a-InGaZnO₄ (cooling rate 270 K/ps), O atom (bonded to 3 In and 1 Zn; 3.63 Å from the defect) at an O vacancy holding two H (charge +2; as one H on metal and a hydroxyl; the missing O was bonded to 1 In, 1 Ga and 2 Zn; nearest metals Ga at 1.8 Å, Zn at 2.1 Å, In at 2.3 Å, Zn at 2.5 Å and Zn at 3.3 Å) by r²SCAN (remark: such values missed their lab check; a learned potential made the glass) → ¹⁷O QCC (C_Q) 1.99 MHz, EFG asymmetry parameter η 0.46
reaction CH3C(CH2)CHC(CH3)CH2O* → dmpd* + O* on Ru(10-11), dmpd: 2,4-dimethylpentadienyl by harmonic transition-state theory on rev-vdW-DF2 (remark: this method missed its lab check on barriers) → log10 k_f(200 °C) in s⁻¹ 6.8, log10 k_f(300 °C) in s⁻¹ 8.0, log10 k_f(400 °C) in s⁻¹ 8.8, log₁₀(k_−1/s⁻¹), reverse step, per site with θ = 1 for each reacting adsorbate, T = 300 °C -3.5
adsorbate-free (111) surface of CoSi₂ with Si/Co/Si as its top three atomic layers, C atom (bonded to 3 H and Al; one of 2 alike) of intact adsorbed AlMe2Cl, θ = 0.91 nm⁻² by r2SCAN on r2SCAN+rVV10 geometries (remark: at best metastable, as a reacted form is lower) → C Bader charge (ground state) -0.72 e, Bader charge of C with the core hole (hole charge included) -1.37 e, Bader electron gain ΔN of the adsorbate in response to core ionization (overestimates the transferred charge) 0.40
the gas-phase dissociative ionization e⁻ + RuOCl4 → RuCl4 + O⁺ + 2 e⁻ by PBE0-D3(BJ)//ωB97X-D3(BJ) (remark: not checked against measurements; a ground state's spin is unsure) → 0 K thermochemical limit for the reaction 16.91 eV
*Al(CH₃)₂ClI → *Al(CH₃)₂I + *Cl on Al₃Ta(110) (Al-terminated) by rev-vdW-DF2 (remark: this method missed its lab check; an earlier saddle may be higher) → intrinsic activation energy of the surface step, from the adsorbed reactant 0.52 eV
sinoite (Si₂N₂O), fluorine–vacancy complex (FO–VSi), charge -1, spin 1, about C1 symmetry, nucleus: N with 2 Si at 1.68 to 1.69 Å, with the most spin by PBEsol on HSE06 geometries → ¹⁴N isotropic hyperfine coupling constant 18.9 MHz, ¹⁴N anisotropic hyperfine constant b (A∥ = a + 2b) 15.5 MHz, ¹⁴N quadrupole coupling constant e²qQ/h 4.31 MHz, integrated spin magnetization in the atom's Voronoi volume 0.667 electrons
TiN(111) slab capped by a complete O plane in place of the next N plane, with one O–H bond per three capping O atoms, Zr atom (bonded to 4 Cl, and to O of the surface) of intact adsorbed ZrCl4, θ = 1.08 nm⁻² by RPBE ΔSCF on r2SCAN+rVV10 geometries (remark: its lab check passed, but had no case like this; an idealized termination; its calibration, in a metal, may not carry over; less sure for a transition metal in a compound) → Zr 3d5/2 core-electron binding energy (CEBE) from E_F on a scale anchored to one measured line 181.39 eV
ZnEt2 adsorbed on Mo(110), with half a layer of O in threefold hollows (2×1), molecularly adsorbed at 0.89 per nm² by r2SCAN+rVV10 (remark: at best metastable, as a reacted form is lower in r2SCAN+rVV10) → surface preparation energy (distortion to the adsorption geometry) 0.33 eV, adsorbate distortion energy 0.81 eV, interaction energy between the deformed adsorbate and the deformed surface -2.45 eV, E_ads,nl (nonlocal dispersion part of the adsorption energy) -0.65 eV
NH₂/NH-terminated amorphous Si₃N₄ (4.3 NH₂/nm², 4.3 NH/nm²), reaction N-H* + HfCp(NMe2)3 → N-Hf(C5H5)(NMe2)2* + HNMe2 (HfCp(NMe2)3 = (cyclopentadienyl)tris(dimethylamido)hafnium) at a full inhibitor layer of butanoic acid (bound by nPrCOOH + NH2* → C4H7O2* + NH3; 4.3 per nm²), supercell area 1.16 nm², p_gas = 10 Pa by transition-state theory on r2SCAN+rVV10 (remark: not checked against measurements; from a constrained structure, not a true saddle; its edge-sharing tetrahedra may be unusually reactive; one patch of a glass that a learned potential made; the final products' energy is unknown; the slab has a lower form; with estimated vibrations) → log10 of net reaction events per site per second at 150 °C, disregarding competing reactions -59.9, log10 of net reaction events per site per second at 250 °C, disregarding competing reactions -49.3, log10 of net reaction events per site per second at 350 °C, disregarding competing reactions -42.0
the reaction CH3NC(CH3)NCH2* → CH3NC(CH3)NCH* + H* on Rh(111) by optB88-vdW//rev-vdW-DF2 (remark: the same calculation in rev-vdW-DF2 missed its lab check) → intrinsic activation energy of the surface step, from the adsorbed reactant 0.73 eV, E_TS relative to the gas-phase reactant -2.26 eV
standard-density a-SiO₂ network prepared by the bond-switch technique, one He atom, lowest-energy site in one cell, centered 3.21 Å from the nearest atom of the pristine glass, shortest contact He–O 3.21 Å by r2SCAN on r2SCAN+rVV10 geometries (remark: not checked against measurements; the glass is a bond-switching model) → solution energy E_sol (gas-phase reference, negative = bound) -0.01 eV
gaseous NiCpH⁺, doublet, rearranged, cation of: (cyclopentadienyl)hydridonickel by ωB97X-D3(BJ) → Ni Hirshfeld charge 0.51 e, integrated spin density on the Ni atom (Hirshfeld partitioning) 0.93
amorphous indium gallium oxide with an atomic In:Ga ratio of 1:5, O atom (bonded to 2 In and 1 Ga; 3.40 Å from the defect) at an O vacancy holding two H (charge 0; as two H on metals; the missing O was bonded to 1 In and 3 Ga; nearest metals Ga at 2.1 Å, Ga at 2.1 Å, In at 2.3 Å, Ga at 2.8 Å and In at 3.5 Å) by HSE06 on r2SCAN geometries (remark: such values missed their lab check; a learned potential made the glass) → ¹⁷O QCC (C_Q) 5.76 MHz
aqueous conversion of [Cu(C6H5N3)(H2O)5]²⁺ (octahedral, doublet, ligand bound by 1 ring N, protonated at ring N) to [Cu(C6H5N3)(H2O)4]²⁺ (square pyramidal, doublet, ligand bound by 1 ring N, protonated at ring N), balanced by liquid water; ligand, in any protonation state: benzotriazole by LC-ωPBE-D3(BJ)/SMD//B3LYP-D4 with no outer waters (remark: not checked against measurements; a structure keeps a stray imaginary mode) → standard Gibbs energy change (ΔG°, 25 °C) 0.0 kJ mol⁻¹
AlN, substitutional chlorine impurity at the nitrogen site (ClN), neutral charge state, relaxed off-site Cl, defect density 1e20 cm^-3, orientation-averaged by r2SCAN + T-matrix and Boltzmann transport (remark: this method missed its lab check; the change in the bonds probably reaches beyond the atoms calculated) → relative reduction in κ_ph (300 K) 72 %, extra thermal resistivity at room temperature 7.5 m K/kW
BN (F-43m), Sb on B's site, charge +2, no free-carrier scattering, 1e20 defects/cm³ by PBEsol (partly with r2SCAN force constants) + T-matrix and Boltzmann transport (remark: the same calculation in r2SCAN missed its lab check on dopants that give free carriers; from a small supercell, whose images affect the defect strongly) → average phonon-defect scattering rate at 3 THz due to the mass difference only 3.0 ns⁻¹, average phonon-defect scattering rate at 4 THz due to the mass difference only 16 ns⁻¹, average phonon-defect scattering rate at 6 THz due to the mass difference only 700 ns⁻¹, average phonon-defect scattering rate at 8 THz due to the mass difference only 230 ns⁻¹, average phonon-defect scattering rate at 12 THz due to the mass difference only 64 ns⁻¹, average phonon-defect scattering rate at 16 THz due to the mass difference only 60 ns⁻¹
baddeleyite-type HfO₂, substitutional aluminum impurity at the hafnium site (AlHf), charge 0, spin 1/2, about C1 symmetry, nucleus: O with 1 Al at 1.85 Å and 2 Hf at 2.03 to 2.13 Å, 2.65 Å from the atom with the most spin by r2SCAN on HSE06 geometries (remark: a lower, rearranged state exists; in a test radical the isotropic part was over 25% off the all-electron value) → ¹⁷O A_iso -10.5 MHz, anisotropic part b of the ¹⁷O hyperfine interaction (A∥ = a_iso + 2b) -9.50 MHz
elementary step IrCl(CO)₃* + Zn* → Ir(CO)₃* + ZnCl* on Ir(111) by RPBE//rev-vdW-DF2 (remark: this method puts whole depositions too far uphill) → reaction energy with each species adsorbed separately -1.06 eV
Si(100)-(2×1):H with one H on each dimer atom, etch step (*Si)2SiCl2 → the surface without it + SiCl2(g) (SiCl2 leaving; once the site has reacted with 1 HCl), 1.18 nm² surface cell by transition-state theory on rev-vdW-DF2//r2SCAN+rVV10 (remark: r2SCAN+rVV10 missed its lab check on barriers; a spin crossing wasn't calculated; its electronic state is in doubt; the products lie above the transition state; the saddle may be that of another motion) → log10 of the rate coefficient for barrier crossing in s⁻¹ at 25 °C -28.9, log10 of the rate coefficient for barrier crossing in s⁻¹ at 250 °C -10.2, log10 of the rate coefficient for barrier crossing in s⁻¹ at 600 °C -0.2
L12 ScPt₃, cell and coordinates from the r²SCAN meta-GGA by PBEsol + Boltzmann transport with a constant mean free path (remark: the same calculation in r2SCAN missed its lab check) → apparent carrier concentration from the magnitude of the mean Hall coefficient at 295 K 2.29 ×10²² cm⁻³, Hall mobility at 295 K normalized to a 1 nm mean free path 2.65 cm²/Vs
GaN, Pdᵢ diffusion, path: the lowest for long-range travel within one plane, charge 0 by r²SCAN (remark: not checked against measurements) → E_m(ΔV/V_0 = +1.5%, hydrostatic strain) 0.695 eV, diffusion barrier at +2% equibiaxial strain in the (001) plane 0.820 eV, minimum hopping barrier among orientations at ε = -1% under uniaxial stress σ ∥ [100] 0.677 eV
WCl₅(g) + 9/2 SiH₃N(CH₃)₂(g) → WSi₂(s) + 9/2 HN(CH₃)₂(g) + 5/2 SiCl₂(g) + 9/2 H₂(g) by ωB97M(2) with measured sublimation enthalpies and rev-vdW-DF2's formation energy of the solid (remark: the same calculation in ωB97M-V missed its lab check) → enthalpy change of the reaction at 298 K 0.37 eV
threefold-coordinated Si atom bonded to two Ge and one Si close to the interface between a HfO₂/SiO₂ bilayer and Si₀.₇₅Ge₀.₂₅(001) epitaxially strained to Si, 0.6 Å into the Si0.75Ge0.25 from interface 4, the lower (001) face of Si0.75Ge0.25 against SiO2, total charge 0, reaction: Si• + H2 → Si-H + H by HSE (remark: one path at one site in one model; the released atom ends up bonded, not free; an end point may not be fully relaxed; more than one step, with one saddle converged; the path dips below its end; this method missed its lab check) → activation energy of the reverse reaction 0.43 eV
phosphorus–zirconium neutral-atom pair in isolation, lowest-energy state found, μ > 0 for Zr(δ+) polarity by scalar-relativistic r2SCAN → dipole moment function μ(R) at R = 1.8 Å 3.22 D, dipole moment function μ(R) at R = 2 Å 4.52 D